First-principles data

Compound, Symmetry, Case, Theory, Surface energy [J/m2]
tetragonal Hf2Ge(1 0 1) surface, I4/mcm, -, r²SCAN, 2.1
C15 Laves phase TaV2(1 1 0) surface, -, -, r²SCAN, 2.9
Cd2TeSe, R3m, (01-18) surface, r²SCAN+rVV10, 0.4
antiperovskite Sr3BiN(2 1 1) surface, -, -, r²SCAN+rVV10, 0.9
rhombohedral KDyTe2(10-11) surface, R-3m, -, r²SCAN, 0.4
TlIn2GaSe4, I222, (001) surface, r²SCAN+rVV10, 0.3
hexagonal YbHg2(11-22) surface, P6/mmm, -, r²SCAN, 0.8
cubic Nb6AlSb(1 1 1) surface, Pm-3, -, r²SCAN, 2.0